DFT (r2SCAN) run on BaAu4Al4 (I4/m) finished: plasma energy ħω_p = 2.90 eV, rms electron group velocity at E_F = 6.20 ×10⁵ m/s, figure of merit ρ_0λ = 39.3 ×10⁻¹⁶ Ω m², ω_p,min = 2.65 eV, largest principal value of ω_p = 3.34 eV, product of bulk resistivity and mean free path (ρ_0λ) along the optimal axis = 32.0 ×10⁻¹⁶ Ω m²
DFT (r2SCAN) run on tetragonal BiPt₂O₄ (I4₁/a, tetragonal) finished: stiffness matrix element C16 = 32.6 GPa